First-principles data

When the first intermediate in the aqueous oxidation of the Si-Sn bond of SiH2(OH)-SnH3 (a cluster model of SiGeSn) by H2O2 (3 further explicit waters, etchant at 1 mol/L, multistep oxidation; at this point: adduct) is calculated with ωB97M-V/SMD//B3LYP-D4, the Si-Sn Wiberg bond order (bond to the leaving group) is 0.85, the intrinsic atomic orbital charge on the central Si is 0.86 e and the intrinsic atomic orbital charge on the leaving Sn is 0.36 e.